Simulation summary

With DFT (r2SCAN), we obtain for 8H-SiC [P63mc] (temperature: 300, carriers: holes, doping: 19) a longitudinal modulus, as AMSET was given it of 498 GPa. Calculations on Ag₂ZnSiTe₄ [I4̄, #82] (temperature: 300, carriers: electrons, doping: 19) with strained cells' stresses (r²SCAN+rVV10) yield a longitudinal modulus, as AMSET was given it of 73 GPa. With DFT (r2SCAN), we obtain for CaBi2O6 [P-31m] (temperature: 300, carriers: electrons, doping: 19) a longitudinal modulus, as AMSET was given it of 149 GPa. With strained cells' stresses (r²SCAN+rVV10), we obtain for orthorhombic tin monosulfide [Pnma, #62] (temperature: 300, carriers: holes, doping: 19) a longitudinal modulus, as AMSET was given it of 62 GPa.